Simulation summary

| Crystal | Space group | Method | Result |
|---|---|---|---|
| ScVRh2Sb2 | Pmn21 | r2SCAN | closest V–Rh contact distance 2.41 Å; closest Rh–Sb contact distance 2.58 Å; closest Sc–Rh contact distance 2.71 Å |
| Cl$_4$F$_2$IrRb$_2$ | C2/m | r2SCAN+rVV10 | closest Ir–F contact distance 1.94 Å; closest Ir–Cl contact distance 2.33 Å; closest Rb–F contact distance 2.87 Å |
| AgBr$_3$ClTl$_2$ | Amm2 | r2SCAN+rVV10 | closest Ag–Cl contact distance 2.46 Å; closest Ag–Br contact distance 2.56 Å; closest Tl–Cl contact distance 3.24 Å |
| HLuPb | P$\bar{6}$m2 | r2SCAN | closest Lu–H contact distance 2.06 Å; closest Lu–Pb contact distance 3.27 Å |
| Y2Ir2In | C2/c | r2SCAN | Ir–Ir nearest-neighbor distance 2.48 Å; closest Ir–In contact distance 2.74 Å; closest Y–Ir contact distance 2.93 Å |
| Cs$_2$Mg$_3$S$_4$ | Ibam | r2SCAN+rVV10 | closest Mg–S contact distance 2.43 Å; closest Cs–S contact distance 3.58 Å |
| F$_3$InMg | C2/m | r2SCAN+rVV10 | closest Mg–F contact distance 1.90 Å; closest In–F contact distance 2.18 Å |
| AlCdGaS$_4$ | I$\bar{4}$ | r2SCAN | closest Al–S contact distance 2.26 Å; closest Ga–S contact distance 2.28 Å; closest Cd–S contact distance 2.54 Å |
| ordered YGa$_{1.5}$Al$_{0.5}$ | Fmmm | r2SCAN | Ga–Ga nearest-neighbor distance 2.42 Å; closest Ga–Al contact distance 2.43 Å; closest Y–Ga contact distance 3.17 Å; closest Y–Al contact distance 3.19 Å |
| AuIn$_3$La$_3$Pt$_2$ | P$\bar{6}$2m | r2SCAN | closest Au–In contact distance 2.87 Å; closest Pt–In contact distance 2.97 Å; closest La–Pt contact distance 3.13 Å |
| Bi$_2$CuIrO$_6$ | P2$_1$/c | r2SCAN | closest Cu–O contact distance 1.97 Å; closest Ir–O contact distance 1.97 Å; closest Bi–O contact distance 2.30 Å |
| Al$_2$Cu$_2$Ga | Pmmn | r2SCAN | closest Cu–Al contact distance 2.47 Å; closest Cu–Ga contact distance 2.47 Å |
| CsCo2PuBr8 | R-3 | r2SCAN+U | closest Co–Br contact distance 2.35 Å; closest Pu–Br contact distance 2.90 Å; closest Cs–Br contact distance 4.00 Å |
| Br$_4$Ru | P2/m | r2SCAN+rVV10 | closest Ru–Br contact distance 2.41 Å |
| B$_4$DyV | Pbam | r2SCAN | B–B nearest-neighbor distance 1.76 Å; closest V–B contact distance 2.28 Å; closest Dy–B contact distance 2.62 Å |
| Ca$_7$Ir$_2$NiO$_{12}$ | R32 | r2SCAN+U | closest Ir–O contact distance 2.00 Å; closest Ni–O contact distance 2.18 Å; closest Ca–O contact distance 2.30 Å |
| CuRuZn$_4$ | Cmmm | r2SCAN | closest Ru–Zn contact distance 2.49 Å; closest Cu–Zn contact distance 2.50 Å |
| Mg$_{30}$O$_{32}$VZn | P4/mmm | r2SCAN+U | closest Mg–O contact distance 2.07 Å; closest Zn–O contact distance 2.13 Å; closest V–O contact distance 2.14 Å |
| C$_2$Ge$_2$TiV$_3$ | P3m1 | r2SCAN | closest V–C contact distance 2.04 Å; closest Ti–C contact distance 2.10 Å; closest V–Ge contact distance 2.60 Å |
| C$_4$H$_4$ON$_2$S | P$\bar{1}$ | r2SCAN+rVV10 | closest H–N contact distance 1.03 Å; closest C–H contact distance 1.08 Å; closest C–O contact distance 1.24 Å; closest C–N contact distance 1.35 Å; closest C–S contact distance 1.68 Å |
| Cs$_3$FRb | P2$_1$/c | r2SCAN+rVV10 | closest Cs–F contact distance 2.76 Å; Rb–Rb nearest-neighbor distance 5.18 Å |
| AlSc | Pbam | r2SCAN | Al–Al nearest-neighbor distance 2.73 Å; closest Sc–Al contact distance 2.95 Å |
| BaF$_{12}$Fe$_3$Tl$_2$ | C2/m | r2SCAN+U | closest Fe–F contact distance 1.91 Å; closest Tl–F contact distance 2.52 Å; closest Ba–F contact distance 2.68 Å |
| Cs$_3$Pr$_2$ScSe$_6$ | C2/m | r2SCAN+rVV10 | closest Sc–Se contact distance 2.78 Å; closest Pr–Se contact distance 2.98 Å; closest Cs–Se contact distance 3.53 Å |